Computed values

the reaction CCH2CHC* → CCHCHC* + H* on Ru(0001) was studied in r2SCAN+rVV10//rev-vdW-DF2 (remark: the same calculation in rev-vdW-DF2 missed its lab check), where its activation energy from the adsorbed reactant equals 0.34 eV.
the dissociation of adsorbed CH3CHC into adsorbed CH2CHC and H on Ir(111) was studied in optB88-vdW//rev-vdW-DF2 (remark: the same calculation in rev-vdW-DF2 missed its lab check), where its activation energy from the adsorbed reactant equals 0.88 eV.
the dissociation of adsorbed HF into adsorbed F and H on Mo(111) was studied in optB88-vdW//rev-vdW-DF2 (remark: the same calculation in rev-vdW-DF2 missed its lab check), where its activation energy from the adsorbed reactant equals 0.10 eV and its transition-state energy referenced to the vapour-phase reactant equals -0.43 eV.
Within optB88-vdW//rev-vdW-DF2, the reaction NH3* → NH2* + H* on Rh(111) precovered with 4.0 Cl per nm² (1.01 nm² cell) (remark: the same calculation in rev-vdW-DF2 missed its lab check on clean surfaces' barriers) is found to have an activation energy from the adsorbed reactant of 1.54 eV, a reverse E_a relative to isolated adsorbed products of 1.01 eV, a transition-state energy referenced to the vapour-phase reactant of 0.36 eV and a transition-state destabilisation relative to the clean surface, both energies referenced to the gas (positive = less stable) of 0.07 eV.